Computed values

crystal; space group; functional; result; expt.
ruthenium cobalt platinum silicide (RuCoPtSi₆); Cmcm; MACE-MPA-0 (machine-learned potential); "shear modulus (Hill average) 23.03 GPa; Young's modulus (Hill average) 65.69 GPa; highest zone-centre vibration of the computed cell 360.3 cm⁻¹; energy relative to the I4mm order -4.203 meV/atom"; -
SiC; P6̄m2; PBEsol; theoretical smallest direct gap 2.003 eV; SiC (3C, F-43m): smallest direct gap = 6.0 eV (298 K)